First-principles data

Formula, Symmetry, Theory, Remark, Excess enthalpy over a mechanical mixture of P-4m2 Sr2Pd4SnGe3 and P-4m2 Sr2Au4SnGe3 [meV atom⁻¹]
Sr4PdAu7Sn2Ge6, #121, SG4, doubtful: it includes the strain energy of another functional's geometry, -0.591